{"compound": "Fe2PdNi", "space_group": "I4/mmm", "system": "(100) surface, 7.2 Å film", "method": "HSEsol", "remark": "doubtful: the cells may be in different spin or electronic states, so their differences needn't come from the stated change", "electron work function [eV]": 4.35}
{"compound": "FeCo₄(110) surface", "space_group": "I4/m", "system": "4.4 Å film", "method": "DFT (PBEsol)", "electron work function [eV]": 4.39}
{"compound": "TaCu₂(112̄0) surface", "space_group": "P6/mmm", "system": "8.4 Å film", "method": "rev-vdW-DF2", "electron work function [eV]": 5.16}
{"compound": "Fe3Co5", "space_group": "P3m1", "system": "(11-20) surface, 6.1 Å film", "method": "r2SCAN meta-GGA", "electron work function [eV]": 4.13}
{"compound": "YTi2Ir2", "system": "(100) film, about 8 Å thick (on the ordered crystal's own axes), with Rh for the outermost Ir", "method": "HSE06 hybrid DFT", "remark": "doubtful", "electron work function [eV]": 3.56}
{"compound": "MgGa₂(0001) surface", "space_group": "P6₃/mmc", "system": "10.2 Å film", "method": "optB86b-vdW", "electron work function [eV]": 4.46}
{"compound": "Sc₃CuAl₂(101) surface", "space_group": "P4/mmm", "system": "15.3 Å film", "method": "r2SCAN meta-GGA", "electron work function [eV]": 3.69}
{"compound": "NbPd₂(110) surface", "space_group": "I4/mmm", "system": "11.8 Å film", "method": "r²SCAN+rVV10", "electron work function [eV]": 4.80}
{"compound": "Ni₂AgIn₂", "system": "(0001)-oriented film, about 10 Å thick (on the ordered crystal's own axes), with Al for the outermost In", "method": "DFT (PBEsol)", "electron work function [eV]": 4.51}
{"compound": "HfTiFeIr(110) surface", "space_group": "F4̄3m", "system": "8.8 Å film", "method": "MS-PBEl", "remark": "doubtful", "electron work function [eV]": 4.16}
{"compound": "ZrTa₃Al₂C₂(112̄0) surface", "space_group": "P3m1", "system": "6.2 Å film", "method": "DFT (PBEsol)", "electron work function [eV]": 3.60}
{"compound": "Zr₃C₂(112̄0) surface", "space_group": "R3̄m", "system": "9.9 Å film", "method": "DFT-LDA", "electron work function [eV]": 3.32}
{"compound": "FeCoPt₄Ni₄(110) surface", "space_group": "P4mm", "system": "5.6 Å film", "method": "HISS", "remark": "doubtful: the cells may be in different spin or electronic states, so their differences needn't come from the stated change", "electron work function [eV]": 4.78}
{"compound": "AgCu", "space_group": "P4/mmm", "system": "(110) surface, 6.1 Å film", "method": "vdW-DF-C09", "electron work function [eV]": 4.48}
{"compound": "Sr4Pt2Au", "space_group": "R-3m", "system": "(10-11) surface, 8.8 Å film", "method": "r2SCAN meta-GGA", "electron work function [eV]": 2.63}
{"compound": "HfZr₂Zn₃(110) surface", "space_group": "P4/mmm", "system": "11.6 Å film", "method": "r²SCAN+rVV10", "electron work function [eV]": 4.22}